Computed values

| Crystal | System | Functional | Remark | Result |
|---|---|---|---|---|
| a-InGaZnO4 (cooling rate 3 K/ps) | O atom (bonded to 2 In and 2 Zn; 4.00 Å from the defect) at an O vacancy holding two H (charge +2; as one H on metal and a hydroxyl; the missing O was bonded to 3 Ga; nearest metals Ga at 1.6 Å, Ga at 2.1 Å, Ga at 2.7 Å, Ga at 2.9 Å and In at 3.4 Å) | r2SCAN meta-GGA | not checked against measurements; a learned potential made the glass; includes a lasting rearrangement of the glass; without the cell's charged background, about 0.2 eV higher per unit of positive charge; with the core hole its sign may differ | initial-state O 1s core-level shift (CLS) from the mean O binding energy in the defect-free film 0.39 eV; initial-state oxygen 1s core-electron binding energy minus that of the same atom without the defect 0.24 eV |
| amorphous In-Ga-Zn oxide (In:Ga:Zn = 3:1:2) | O atom (bonded to 1 In, 1 Ga and 1 Zn; 3.66 Å from the defect) at interstitial H (charge -1; as a hydroxyl; nearest metals Zn at 2.5 Å, Ga at 2.9 Å, In at 2.9 Å, Ga at 2.9 Å and In at 3.0 Å) | r2SCAN meta-GGA | not checked against measurements; a learned potential made the glass; it may ionize in a larger cell; metals trap two of the electrons, and in HSE06 such forms are almost never as stable as charge +1; without the cell's charged background, about 0.2 eV higher per unit of positive charge; with the core hole its sign may differ | initial-state O 1s core-level shift (CLS) from the mean O binding energy in the defect-free film 0.16 eV; initial-state oxygen 1s core-electron binding energy minus that of the same atom without the defect 0.24 eV |
| amorphous gallium zinc oxide with an atomic Ga:Zn ratio of 5:1 | O atom (bonded to 2 Ga and 1 Zn; 3.86 Å from the defect) at interstitial H (charge +1; as a hydroxyl; nearest metals Ga at 2.4 Å, Ga at 2.6 Å, Ga at 2.6 Å, Ga at 2.8 Å and Ga at 3.4 Å) | r2SCAN meta-GGA | not checked against measurements; a learned potential made the glass; includes a lasting rearrangement of the glass; without the cell's charged background, about 0.2 eV higher per unit of positive charge; with the core hole its sign may differ | initial-state O 1s core-level shift (CLS) from the mean O binding energy in the defect-free film -0.73 eV; initial-state oxygen 1s core-electron binding energy minus that of the same atom without the defect 0.17 eV |
| amorphous In2O3 | O atom (bonded to 3 In; 2.76 Å from the defect) at interstitial H (charge -1; as H on metal; nearest metals In at 1.9 Å, In at 2.0 Å, In at 2.9 Å, In at 3.1 Å and In at 3.1 Å) | r2SCAN meta-GGA | not checked against measurements; a learned potential made the glass; usually not the lowest form at this charge; without the cell's charged background, about 0.2 eV higher per unit of positive charge; with the core hole its sign may differ | initial-state O 1s core-level shift (CLS) from the mean O binding energy in the defect-free film 0.04 eV; initial-state oxygen 1s core-electron binding energy minus that of the same atom without the defect -0.04 eV |
| amorphous In-Ga oxide (In:Ga = 1:1) | O atom (bonded to 4 In; 2.67 Å from the defect) at an O vacancy (charge +2; the missing O was bonded to 2 In and 1 Ga; nearest metals In at 2.1 Å, Ga at 2.5 Å, In at 2.6 Å, In at 3.2 Å and In at 3.3 Å) | r2SCAN meta-GGA | not checked against measurements; a learned potential made the glass; includes a lasting rearrangement of the glass; without the cell's charged background, about 0.2 eV higher per unit of positive charge; with the core hole its sign may differ | initial-state O 1s core-level shift (CLS) from the mean O binding energy in the defect-free film 0.31 eV; initial-state oxygen 1s core-electron binding energy minus that of the same atom without the defect 0.10 eV |
| amorphous Ga2O3 | O vacancy holding two H (charge +2) | r2SCAN meta-GGA | not checked against measurements; a learned potential made the glass; without the cell's charged background, about 0.2 eV higher per unit of positive charge; with the core hole its sign may differ | initial-state O 1s BE shift (avg. over non-OH O within 4 Å of the defect vs. same atoms without it, avg. of 4 sites) 0.23 eV; initial-state O 1s ⟨EB(with defect) − EB(without defect)⟩ over the same non-OH O atoms within 4 Å of the defect (minimum of 4 sites) 0.14 eV; initial-state O 1s ⟨EB(with defect) − EB(without defect)⟩ over the same non-OH O atoms within 4 Å of the defect (maximum of 4 sites) 0.28 eV |
| amorphous 2:1:1 indium-gallium-zinc oxide | O atom (bonded to 2 In and 2 Zn; 2.93 Å from the defect) at interstitial H (charge -1; as H on metal; nearest metals In at 1.8 Å, Ga at 2.6 Å, Zn at 2.7 Å, Zn at 2.7 Å and In at 2.7 Å) | r2SCAN meta-GGA | not checked against measurements; a learned potential made the glass; usually not the lowest form at this charge; includes a lasting rearrangement of the glass; without the cell's charged background, about 0.2 eV higher per unit of positive charge; with the core hole its sign may differ | initial-state O 1s core-level shift (CLS) from the mean O binding energy in the defect-free film -0.74 eV; initial-state oxygen 1s core-electron binding energy minus that of the same atom without the defect -0.09 eV |
| amorphous 2:1:3 indium-gallium-zinc oxide | O atom (bonded to 2 In and 1 Ga; 2.96 Å from the defect) at an O vacancy holding one H (charge +1; as H on metal; the missing O was bonded to 2 In, 1 Ga and 1 Zn; nearest metals In at 2.1 Å, In at 2.3 Å, Ga at 2.3 Å, Zn at 3.0 Å and Zn at 3.4 Å) | r2SCAN meta-GGA | not checked against measurements; a learned potential made the glass; without the cell's charged background, about 0.2 eV higher per unit of positive charge; with the core hole its sign may differ | initial-state O 1s core-level shift (CLS) from the mean O binding energy in the defect-free film -0.30 eV; initial-state oxygen 1s core-electron binding energy minus that of the same atom without the defect 0.08 eV |